α-cristobalite SiO2(101) at a hydroxyl coverage of 4.9 nm⁻² (one OH per silanol Si), reaction O-H* + Ti(OtBu)4 → O-Ti(OtBu)3* + tBuOH (first ligand exchange), slab area 1.63 nm² per cell by r2SCAN+rVV10 (remark: not checked against measurements) => reactant adsorption energy (negative if bound) -1.34 eV, overall reaction energy ΔE (isolated reactants → isolated products) -1.09 eV, E_rxn at the preferred site among those considered (non-interacting reactants to non-interacting products) -1.19 eV, E(adsorbed products before desorption) − E(separated reactants) -1.05 eV, gaseous product desorption energy -0.03 eV
H-covered Si(111), reaction SiH3CH3(g) + H* → SiH2CH3* + H2(g) (exchange with a surface group; the two bonds swap partners) at a surface Si atom, 1.15 nm² cell by HSE06-D3(BJ)//r2SCAN+rVV10 (remark: not checked against measurements) => adsorption energy before reaction (negative if bound) -0.25 eV, reaction energy ΔE, separated reactants → separated products -0.35 eV, energy of reaction from isolated reactants to adsorbed products, before any product desorbs -0.40 eV, product desorption energy 0.05 eV
Ge(110) with a single hydrogen atom chemisorbed on each first-layer germanium atom, etch step (*Ge)(*GeH)2GeH + HCl(g) → (*GeH)2GeHCl + *GeH (HCl breaking the Ge-Ge back bond), supercell cross-section 1.36 nm² by HSE06-D3(BJ)//r2SCAN+rVV10 with a ωB97M-V cluster correction (remark: not checked against measurements) => reactant adsorption energy (negative if bound) -0.13 eV, relative energy of the product (separated reactants = 0) -0.05 eV